DFT results

* (2×1) Si(100) with one hydrogen atom chemisorbed on each atom of the surface dimers, etch step (*Si)2(*SiH)CH + HCl(g) → (*Si)2CH2 + *SiHCl (HCl breaking the C-Si dimer bond; C in place of the reacting Si atom), 1.18 nm² surface cell: HSE06-D3(BJ)//r²SCAN+rVV10 with a CCSD(T) cluster correction (remark: r2SCAN+rVV10 missed its lab check on barriers) E(TS) − E(adsorbed reactants) 2.01 eV, ETS (relative to separated reactants) 1.75 eV, activation energy of the reverse reaction 3.56 eV, overall energy barrier (largest rise from any state to a later one) 2.01 eV
* amorphous SiO2 of ordinary density, built by bond switching, reaction Si-O + H2O → Si-OH + H-O of one molecule with one Si-O bond, at the bond with the lowest transition state found: PBE0-D3(BJ) on r²SCAN+rVV10 geometries (remark: barely checked against measurements; the glass is a bond-switching model; probably about 0.2 eV too low, to judge by coupled cluster on molecules; the attacked bond doesn't fully break) Ea (from the molecule's lowest state next to the bond) 0.91 eV
* β-Si3N4(0001) with 6.0 NH2 and 6.0 NH per nm², reaction N-H* + N-SiH3* → (N)2SiH2* + H2 (later ligand exchange; following N-H* + SiH3(NiPr2) → N-SiH3* + HNiPr2; the grafted Si is bonded to one NH of the surface), 1.50 nm² cell: ωB97M-V//r²SCAN+rVV10 (remark: r2SCAN+rVV10 missed its lab check on barriers) E_act 2.31 eV, activation energy of the reverse reaction starting from the adsorbed products 2.37 eV
* AlN(0001) with 75% of the surface Al atoms bearing NH2 and 25% bearing NH3, reaction N-H* + Mo(NtBu)2(NMe2)2 → N-Mo(NtBu)2(NMe2)* + HNMe2 (Mo(NtBu)2(NMe2)2 = bis(tert-butylimido)bis(dimethylamido)molybdenum), 1.00 nm² supercell: optB88-vdW//r²SCAN+rVV10 (remark: r2SCAN+rVV10 missed its lab check on barriers; a lower path may exist; crowded by its periodic images; the polar slab has an unscreened field) ETS − EIS, with the adsorbed state as initial state (IS) 1.35 eV
* Si0.5Ge0.5(100)(2×1) with one F per dimer atom, etch step F2(g) → F (on a further Si) + F (on its neighbour Ge and a further Si), with the surface's Ge-Si parted (the first reaction of F2 near the Ge-Ge back bond of (*Ge)GeF3; once the site has reacted with 2 F2), 1.22 nm² surface cell: rev-vdW-DF2//r²SCAN+rVV10 (remark: r2SCAN+rVV10 missed its lab check on barriers; another bond may react more easily; one random arrangement of the alloy; the saddle may be that of another motion) forward activation barrier starting from the adsorbed reactant 0.03 eV, ETS relative to the separated reactants -0.06 eV, Ea,rev 5.59 eV, overall barrier (largest rise from any state to a later one) 0.03 eV
* native copper oxide modeled as Cu2O(100) with 5.6 bridging OH nm⁻², reaction Mo(cht)(CO)3 → Mo(cht)(CO)2* + CO (Mo(cht)(CO)3 = tricarbonyl(cycloheptatriene)molybdenum), 1.43 nm² supercell: r²SCAN+rVV10 (remark: this method missed its lab check on barriers) ETS − EIS, with the adsorbed state as initial state (IS) 1.32 eV, apparent activation energy relative to the separated reactants 0.35 eV
* bare monoclinic HfO2(-111), reaction MoCl5 → MoCl4* + Cl* (dissociative adsorption), 1.31 nm² cell: ωB97M-V//r²SCAN+rVV10 (remark: r2SCAN+rVV10 missed its lab check on barriers) surface reaction barrier from the adsorbed reactant, E_act 0.30 eV, TS energy vs. separated reactants -3.54 eV, reverse reaction barrier 0.57 eV
* clean (110) surface of tungsten, reaction HexSH → C6H13S* + H* (by C-H scission; HexSH = hexanethiol), 1.13 nm² supercell: optB88-vdW//r²SCAN+rVV10 (remark: r2SCAN+rVV10 missed its lab check on barriers) ETS − EIS, with the adsorbed state as initial state (IS) 0.78 eV, apparent activation energy relative to the separated reactants -1.23 eV
* noncrystalline Al2O3 having OH at an areal density of 7.2 per nm², plus the surface species produced by O-H* + Ru(PhEt)(Et-chd) → O-Ru(PhEt)(Et-chd·H)*, reaction Ru(PhEt)(Et-chd·H)* + H2 → Ru(Et-chd·H)(H2)* + PhEt (with further changes of bonds), 1.11 nm² supercell: ωB97M-V//r²SCAN+rVV10 (remark: not checked against measurements; a higher saddle may lie on the way; a lower path may exist; one patch of a glass that a learned potential made; the slab has a lower form) ETS − EIS, with the adsorbed state as initial state (IS) 0.47 eV, apparent activation energy relative to the separated reactants 0.34 eV